alpha-As2Se3, interstitial copper (Cu(i)) by DD-RSH-CAM (remark: a lower state may be missing; less sure for a partly filled d or f shell; a charge may not be stable; this method missed its lab check) => transition level above valence band (+2/+1) 0.27 eV, transition level below conduction band (+2/+1) 1.92 eV
wurtzite GaN (space group P63mc), F on N's site next to F on N's site, in its lowest form at each charge by HSE06 (remark: not checked against measurements) => transition level above valence band (+2/0) 2.59 eV, pressure coefficient of the transition level's height above the valence band (+2/0) -7 meV/GPa, pressure coefficient of the transition level's depth below the conduction band (+2/0) 45 meV/GPa
ordered Ga0.125Al0.875N (space group #8), molybdenum-on-aluminum substitution (Mo(Al)), chemically ordered alloy, 4b site, 4 N neighbors, mean bond length 1.89 Å by HSE06 (remark: less sure for a partly filled d or f shell; the host's gap may be too narrow) => transition level above valence band (0/-1) 4.36 eV, transition level below conduction band (0/-1) 0.87 eV
monoclinic HfO2, interstitial cobalt (Co(i)) by G0W0@r²SCAN + r²SCAN relaxation energies (remark: a lower state may be missing; less sure for a partly filled d or f shell; the host's gap may be too narrow; not converged with the cell's size; not checked against measurements) => transition level above valence band (0/-1) 4.78 eV
3C-SiC (space group F-43m), Re on C's site by HSE06 (remark: spin-orbit coupling matters here, and is left out; less sure for a partly filled d or f shell; a charge may not be stable) => transition level above valence band (+3/+2) 0.22 eV, transition level below conduction band (+3/+2) 2.01 eV
rhombohedral perovskite LaAlO3, fluorine-on-oxygen substitution neighboring interstitial hydrogen (F(O)–H(i)), most favourable atomic arrangement for each defect charge by r²SCAN (remark: the pair may not be bound; not checked against measurements) => transition level above valence band (+2/0) 3.04 eV
β-Si3N4 (space group P63/m), Bi on Si's site by HSE06 (remark: spin-orbit coupling matters here, and is left out; the host's gap may be too narrow; this method missed its lab check) => transition level above valence band (+1/-1) 1.99 eV, transition level below conduction band (+1/-1) 3.78 eV
interstitial O in amorphous In-Ga-Zn oxide (In:Ga:Zn = 2:1:2), at a site where it rests at charge 0 as a peroxide ion, with O bonded to Zn at 1.99 Å, Zn at 2.05 Å, and O bonded to Ga at 2.10 Å, In at 2.24 Å, Zn at 2.25 Å by HSE06 (remark: a learned potential made the glass; not checked against measurements, and a related check on crystals missed; one site in one model) => transition level above valence band (0/-2) 1.54 eV